| compound | functional | Pt-N bond length in the first product (bond formed by the reaction) [Å] | Mayer bond index for the Pt-N bond formed in the first product | net atomic charge of Pt in the first product by Hirshfeld partitioning [e] | length of the newly formed Si–C bond in the second product [Å] | Si-C Mayer BO (bond formed, product 2) | Si Hirshfeld charge (product 2) [e] |
|---|---|---|---|---|---|---|---|
| the gas-phase ligand exchange Pt(CH3)3Cp + SiH3N(CH3)2 → Pt(N(CH3)2)(CH3)2Cp + SiH3CH3 | ωB97X-D3(BJ) | 2.03 | 0.78 | 0.54 | 1.87 | 1.10 | 0.31 |